{"formula": "Si on C's site near the interface of nitrided SiO2 on the polar faces of 4H-SiC", "case": "3.1 Å into the 4H-SiC from interface 2, the C face, (000-1), of 4H-SiC against nitrided SiO2, at a site bonded to 4 Si", "xc": "HISS", "remark": "one site in one model; includes a wider rearrangement of the stack; not converged with the cell's size; the same calculation in HSE06 missed its lab check", "(+4/+1) charge transition level above the VBM of 4H-SiC [eV]": 0.45}